Task: estimate the r2SCAN+U result for AgNi2GaF8 (Cmmm).
Answer: calculated energy band gap 1.83 eV

Q: What does HSE06 give for triclinic C<sub>15</sub>H<sub>7</sub>NO<sub>3</sub>S (No. 2)?
A: The calculated energy band gap is 2.46 eV.